BeMg3SeTeS2 (Cm) (-0.8% uniaxial strain along [010]) was studied in PBEsol, where its ε(0) equals 7.8.